Calculated properties

We ran MS-PBEl on Mn2CrB6 (space group P6/mmm) (remark: doubtful: it includes the strain energy of another functional's geometry) and found that its formation energy from the elements is -0.3 eV per atom. When CMo2P2Sr2 (space group #12) is calculated with GGA-PBEsol, the formation energy from the elements is -0.6 eV per atom.